Calculated properties

LDA (VWN) gives VSiGe (P3_212) (remark: doubtful: it includes the strain energy of another functional's geometry) a formation energy referenced to the P6222 phases of VSi2 and VGe2 of 29.48 meV atom⁻¹.